Simulation summary

When Li<sub>2</sub>Ti<sub>3</sub>VO<sub>8</sub> [P4<sub>3</sub>32] is calculated with PET-OMat-S (machine-learned potential) (remark: not the ground state), the average volume per atom is 10.9 Å³ per atom.

We ran r²SCAN+D3(BJ) on C<sub>12</sub>H<sub>12</sub>N<sub>2</sub>Te<sub>2</sub> [P-1] (at 1 GPa) and found that its hole eff. mass (directional harmonic avg.) is 1.059 m_0.

When Cd5HgS3Se3 [P3m1] is calculated with WC, the calculated energy gap is 0.23 eV.

When Sc<sub>2</sub>Cr<sub>2</sub>CSi<sub>2</sub> [C2/m] (at 8 GPa) is calculated with MACE-MPA-0 (machine-learned potential), the average volume per atom is 13.6 Å³ per atom.

We ran LDA on BaAlGeH [P3m1] (+0.5% uniaxial strain along [0001]) and found that its average electron effective mass is 0.25 m_0.

When LaHgSbS [R-3m] (-1.2% biaxial strain in the (0001) plane) is calculated with r2SCAN, the out-of-plane strain ε<sub>⊥</sub> for the (0001) orientation is 0.789 %.

When ZrSPo [Pnma] (+2% uniaxial strain along [100]) is calculated with r²SCAN+D3(BJ), the strain energy E<sub>s</sub> is 2.879 meV/atom and the longitudinal stress in uniaxial tension (+) or compression (−) is 1.591 GPa.

When Cd<sub>2</sub>Al<sub>2</sub>SiGeO<sub>8</sub>F<sub>2</sub> [C2] (-2.4% uniaxial strain along [010]) is calculated with r2SCAN, the strain energy E<sub>s</sub> is 5.122 meV/atom and the longitudinal stress in uniaxial tension (+) or compression (−) is -6.259 GPa.

We ran HSE06 on Rh<sub>3</sub>Sn<sub>4</sub> [R-3m] (remark: doubtful: it includes the strain energy of another functional's geometry) and found that its formation enthalpy is -0.49 eV/atom.

When KFeSe2 [C2/c] (-0.75% biaxial strain in the (001) plane) is calculated with AM05, the calculated lowest direct bandgap is 0.624 eV.

When AgBC4N4 [P-43m] (-0.8% biaxial strain in the (001) plane) is calculated with HSE06+BSE, the binding energy E<sub>b</sub> of the lowest-energy direct exciton is 1.892 eV, the energy of the lowest optically active exciton is 4.351 eV, the threshold energy for strong absorption (10 per micrometer) is 4.218 eV, the reflectivity R(λ = 589 nm) is 6.152 % and the n at 589 nm is 1.660.

We ran MACE-MPA-0 (machine-learned potential) on CuZnScSe<sub>3</sub> [Cm] and found that its shear modulus (VRH average) is 11.26 GPa, its Young's modulus (Voigt–Reuss–Hill average) is 31.37 GPa, its polycrystalline Poisson's ratio ν (Hill average) is 0.393, its polycrystalline longitudinal sound velocity is 3.692 km s⁻¹, its isotropic aggregate V<sub>S</sub> is 1.548 km s⁻¹ and its Debye temperature derived from elastic moduli is 180.2 K.